DFT results

Compound; Symmetry; Functional; Formation energy [eV/atom]
Sc₃C; P6₃/mcm, no. 193; DFT (PBEsol); -0.25